According to rev-vdW-DF2//r²SCAN+rVV10, the reaction O-H* + HfCp(NMe2)3 → O-Hf(C5H5)(NMe2)2* + HNMe2 (HfCp(NMe2)3 = (cyclopentadienyl)tris(dimethylamido)hafnium) at a full inhibitor layer of 1-hexyne (bound by BuCCH + OH* → C6H9* + H2O; 5.0 per nm²) on amorphous HfO₂ with 6.7 OH/nm² (in-plane cell area 1.19 nm²) (remark: not checked against measurements; from a constrained structure, not a true saddle; one patch of a glass that a learned potential made) has an energy of the transition state with respect to the separated reactants of 7.37 eV, a barrier height measured from the adsorbed state of 8.12 eV and a change in transition-state energy on inhibition, inhibited minus uninhibited, most favourable site on each surface of 8.77 eV.

At the transition-state theory on optB88-vdW//r²SCAN+rVV10 level, the reaction MoO2Cl2 → MoO2Cl* + Cl* at a full inhibitor layer of 1,2-ethanedithiol (bound by ethanedithiol → C2H5S2* + ½ H2; 3.4 per nm²) on clean TiN(100) surface (10 Pa gas pressure, 1.78 nm² cell) (remark: not checked against measurements; from a constrained structure, not a true saddle; the inhibitors move aside, over an unknown barrier; the product can fall back, so it assumes a further step that takes 1 s; the reference layer relaxed to a lower form; with estimated vibrations) shows a log10 of net reaction events per site per second at 250 °C, disregarding competing reactions of -7.4, a log10 of net reaction events per site per second at 400 °C, disregarding competing reactions of -6.4 and a log10 of net reaction events per site per second at 550 °C, disregarding competing reactions of -7.7.